optB88-vdW//r2SCAN+rVV10 gives the reaction Ru(tmm)(CO)3 → Ru(tmm)(CO)2* + CO (Ru(tmm)(CO)3 = tricarbonyl(trimethylenemethane)ruthenium) at a full inhibitor layer of phenylphosphonic acid (bound by PhPO3H2 + OH* → PC6H6O3* + H2O; 3.4 per nm²), less one molecule per cell, on non-crystalline SiO$_{2}$ with 4.1 surface OH groups per square nanometer (1.45 nm² surface unit cell) (remark: not checked against measurements; one patch of a glass that a learned potential made; the slab has a lower form) a reaction energy with the products still adsorbed, referenced to the separated reactants of 1.65 eV.
transition-state theory on optB88-vdW//r2SCAN+rVV10 gives the reaction Ru(EtCp)2 → Ru(EtCp)* + EtCp* (Ru(EtCp)2 = bis(ethylcyclopentadienyl)ruthenium) on clean copper (110) surface (1.08 nm² slab cell, gas phase at 10 Pa) (remark: r2SCAN+rVV10 missed its lab check on sticking probabilities; crowded by its periodic images; the saddle covers only part of the step; with estimated vibrations) a log k (base 10, k in s⁻¹) for the surface reaction from the adsorbed state at 250 °C of 2.2.
rev-vdW-DF2//r2SCAN+rVV10 gives the reaction Ru(chd)(CO)3 → Ru(chd)(CO)2* + CO* (Ru(chd)(CO)3 = tricarbonyl(1,3-cyclohexadiene)ruthenium) at a full inhibitor layer of 3-hexyne (bound by hexyne → C6H9* + ½ H2; 2.8 per nm²) on TiN(100) (clean surface) (1.78 nm² surface unit cell) (remark: not checked against measurements) a reaction energy with the products still adsorbed, referenced to the separated reactants of 0.83 eV.
transition-state theory on rev-vdW-DF2//r2SCAN+rVV10 predicts that the reaction RuCpEt(CO)2 → C9H9O2Ru* + H* (by C-H scission; RuCpEt(CO)2 = dicarbonyl(cyclopentadienyl)(ethyl)ruthenium) on disordered RuO2 layer on Ru(0001), with 3.8 OH per nm² (a model of ruthenium's native oxide) (1.57 nm² cell, gas at 10 Pa) (remark: this method missed its lab check on sticking probabilities; its electronic state is in doubt; one patch of a glass that a learned potential made) has an Arrhenius activation energy of the reaction from the adsorbed state at 250 °C of 0.48 eV, a log k (base 10, k in s⁻¹) for the surface reaction from the adsorbed state at 250 °C of 8.5, a log10 of the reverse rate constant in s⁻¹ at 250 °C of 3.6 and a lg(r$_{f}$ / s⁻¹) per site, reverse reaction excluded, T = 250 °C of 1.4.
HSE06-D3(BJ)//r2SCAN+rVV10 gives the reaction [C6H5N]H* + Ru(EtCp)2 → [C6H5N]Ru(EtCp)* + EtCpH (Ru(EtCp)2 = bis(ethylcyclopentadienyl)ruthenium) at a full inhibitor layer of aniline (bound by aniline + OH* → C6H6N* + H2O; 4.6 per nm²) on hydroxylated monoclinic HfO2(-111), with 2.3 terminal OH and 2.3 bridging OH per nm² (1.31 nm² cell) (remark: not checked against measurements; from a constrained structure, not a true saddle) a ΔE$_{TS}$ (vs. separated reactants) of 10.04 eV and an activation energy from the adsorbed state of 10.69 eV.
transition-state theory on rev-vdW-DF2//r2SCAN+rVV10 gives the reaction [C6H5N]H* + Ru(EtCp)2 → [C6H5N]Ru(EtCp)* + EtCpH (Ru(EtCp)2 = bis(ethylcyclopentadienyl)ruthenium) at a full inhibitor layer of aniline (bound by aniline → C6H6N* + ½ H2; 3.9 per nm²) on 0.50 ML O/Mo(110) in the (2×1) phase (3-fold hollow sites) (1.82 nm² slab cell, gas phase at 10 Pa) (remark: not checked against measurements; from a constrained structure, not a true saddle; the final products' energy is unknown; with estimated vibrations) a log10(net TOF / s⁻¹) at 150 °C, without competing reactions of -63.8, a log10(net TOF / s⁻¹) at 250 °C, without competing reactions of -51.8 and a log10(net TOF / s⁻¹) at 350 °C, without competing reactions of -43.6.
r2SCAN+rVV10 gives the reaction O-H* + ZnEt2 → O-ZnEt* + C2H6 (ZnEt2 = diethylzinc) at a full inhibitor layer of aniline (bound by aniline + OH* → C6H6N* + H2O; 4.5 per nm²) on non-crystalline Al$_{2}$O$_{3}$ with 7.2 surface OH groups per square nanometer (1.11 nm² surface unit cell) (remark: one patch of a glass that a learned potential made; the slab has a lower form) a H–C distance between the reacting atoms in the transition state of 1.41 angstrom, a transition-state Zn-O distance of the reacting pairs, shorter of the two of 3.04 angstrom, a longer reacting Zn–O bond distance at the saddle point of 3.15 angstrom, an O–H distance between the reacting atoms in the transition state of 1.30 angstrom and a Zn–C distance between the reacting atoms in the transition state of 2.03 angstrom.
transition-state theory on optB88-vdW//r2SCAN+rVV10 predicts that the reaction HfCp2Me2 → C12H15Hf* + H* (by C-H scission; HfCp2Me2 = bis(cyclopentadienyl)dimethylhafnium) at a full inhibitor layer of 3-hexyne (bound by hexyne → C6H9* + ½ H2; 3.2 per nm²), less one molecule per cell, on clean ruthenium (0001) surface (1.57 nm² slab cell, gas phase at 10 Pa) (remark: not checked against measurements; assumes that the H is carried off; with estimated vibrations) has a log10(net TOF / s⁻¹) at 150 °C, without competing reactions of -15.6, a log10(net TOF / s⁻¹) at 250 °C, without competing reactions of -13.3 and a log10(net TOF / s⁻¹) at 350 °C, without competing reactions of -11.7.
r2SCAN+rVV10 predicts that H2 adsorbed on a full inhibitor layer of butyl(dimethylamino)dimethylsilane (bound by SiMe2(nBu)(NMe2) → SiC8H20N* + ½ H2; 2.0 per nm²) on clean tungsten (110) surface (1.48 nm² surface unit cell) (remark: this method missed its lab check on layers' densities and losses) has an energy change on adsorption of the intact molecule (negative if bound) of -0.06 eV.
rev-vdW-DF2//r2SCAN+rVV10 gives the reaction Si-H* + Ru(tmm)(CO)3 → Si-Ru(CO)3(tmm·H)* (Ru(tmm)(CO)3 = tricarbonyl(trimethylenemethane)ruthenium) on Si(110), with one H on each top Si atom (1.25 nm² cell) (remark: not checked against measurements) a reaction energy with the products still adsorbed, referenced to the separated reactants of 0.26 eV.
ωB97M-V//r2SCAN+rVV10 predicts that the reaction O-H* + Hf(NMe2)4 → O-Hf(NMe2)3* + HNMe2 (Hf(NMe2)4 = tetrakis(dimethylamido)hafnium) at a full inhibitor layer of butanethiol (bound by BuSH + OH* → C4H9S* + H2O; 5.8 per nm²), less one molecule per cell, on hydroxylated hexagonal La2O3(0001), with 10.0 OH per nm² (1.20 nm² cell) (remark: not checked against measurements; from a constrained structure, not a true saddle; the slab has a lower form; the surface has many forms, and lower ones may exist) has a ΔE$_{TS}$ (vs. separated reactants) of 4.12 eV, an activation energy from the adsorbed state of 5.01 eV and a TS energy on the inhibited surface relative to that on the uninhibited surface, each at its best site of 5.77 eV.
r2SCAN+rVV10 predicts that the reaction Mo(C6H6)2 → Mo(C6H6)* + C6H6 on amorphous TiO2 with 4.1 OH per nm² (1.46 nm² cell) (remark: not checked against measurements; one patch of a glass that a learned potential made) has a by-product desorption energy of 0.65 eV.
transition-state theory on HSE06-D3(BJ)//r2SCAN+rVV10 predicts that H2 adsorbed on β-Si3N4(0001) with 6.0 OH and 6.0 NH per nm², carrying the product of O-H* + Ru(EtCp)(NC4H4) → O-Ru(EtCp)* + pyrrole (1.50 nm² cell, gas at 10 Pa) (remark: not checked against measurements; the slab has a lower form) has a log10 of the fractional coverage of physisorbed or chemisorbed intact molecules in equilibrium with the gas at 250 °C, not counting reactions of -4.9.
transition-state theory on r2SCAN+rVV10 (no better than guessing on published processes) predicts that the initial uptake of methoxo(methyl)bis(methylcyclopentadienyl)hafnium with no inhibitor on clean copper (111) versus OH-terminated amorphous InGaZnO$_{4}$ (6.9 OH/nm²) (partial pressure of the precursor: 10 Pa) (remark: this method missed its lab check on sticking probabilities; first steps on ideal surfaces, not a film's selectivity; one patch of a glass that a learned potential made; the limits are for a further step that takes 1 s or no time; the slab has a lower form; this approach missed its lab check on selectivity; uptake on Cu(111) may be too high) has a lower estimate of log10 of the relative uptake rate, Cu(111) vs. InGaZnO$_{4}$, at T = 150 °C of -5.3, a lower estimate of log10 of the relative uptake rate, Cu(111) vs. InGaZnO$_{4}$, at T = 250 °C of -5.9, a lower estimate of log10 of the relative uptake rate, Cu(111) vs. InGaZnO$_{4}$, at T = 350 °C of -5.7, an upper end of the range of log10(rate on Cu(111) / rate on InGaZnO$_{4}$) for uptake at 150 °C of -0.1, an upper end of the range of log10(rate on Cu(111) / rate on InGaZnO$_{4}$) for uptake at 250 °C of -0.9 and an upper end of the range of log10(rate on Cu(111) / rate on InGaZnO$_{4}$) for uptake at 350 °C of -1.4.
HSE06-D3(BJ)//r2SCAN+rVV10 predicts that the reaction [C2H5O]* + Ru(tmm)(CO)3 → [C2H5O]Ru(tmm)(CO)2* + CO (Ru(tmm)(CO)3 = tricarbonyl(trimethylenemethane)ruthenium) at a full inhibitor layer of ethanol (bound by EtOH + OH* → C2H5O* + H2O; 3.4 per nm²), less one molecule per cell, on native oxide of molybdenum, modeled as amorphous MoO$_{3}$ with 4.1 OH per nm² (1.46 nm² surface unit cell) (remark: not checked against measurements; from a constrained structure, not a true saddle; one patch of a glass that a learned potential made) has a ΔE$_{TS}$ (vs. separated reactants) of 1.43 eV and an activation energy from the adsorbed state of 2.22 eV.